α-cristobalite SiO2(101) with 4.9 single silanols per nm², etch step (*O)ZrF3 + HCl(g) → *OH + ZrClF3(g) (HCl breaking the last Zr-O back bond; once the site has reacted with 2 HF; Zr in place of the reacting Si atom; the site also has a dative bond to *OH), 1.63 nm² cell | rev-vdW-DF2//r2SCAN+rVV10 (remark: not checked against measurements) | energy change on adsorption of the intact reactant (negative if bound): -0.30 eV | net energy change from isolated reactants to isolated products: 0.91 eV | reaction energy from separated reactants to separated products at the most favorable site found: 0.82 eV | relative energy of the adsorbed product state (separated reactants = 0): -0.27 eV | desorption energy of the gas-phase product: 1.18 eV